DFT results

formula  symmetry  case  method  remark  result
Al3Zr  I4/mmm  interstitial O next to a vacancy of Al, vacancy on the 4e Al site, D023 structure  DFT-r2SCAN  not checked against measurements  formation energy relative to the most stable O site in the extreme Al-rich limit, where a native defect has zero formation energy 2.50 eV; formation energy relative to the most stable O site in the extreme Zr-rich limit, where a native defect has zero formation energy 0.79 eV; formation energy above that of the most favorable O site, for chemical potentials at the middle of their allowed range 1.26 eV
Pt2Si  I4/mmm  off-center O on Pt's site  DFT-PBEsol  not checked against measurements  formation energy relative to the most stable O site in the extreme Pt-rich limit, where a native defect has zero formation energy 0.08 eV
orthorhombic intermetallic Al3Ni  #62  complex of an aluminum-site vacancy and an interstitial oxygen atom, vacant Al 8d position  RPBE  not checked against measurements; a lower pair with a displaced host atom isn't counted; only metastable, as the same atoms are lower as a pair  formation energy relative to the most stable O site in the extreme Al-rich limit, where a native defect has zero formation energy 2.34 eV; formation energy relative to the most stable O site in the extreme Ni-rich limit, where a native defect has zero formation energy 1.00 eV; formation energy above that of the most favorable O site, for chemical potentials at the middle of their allowed range 1.28 eV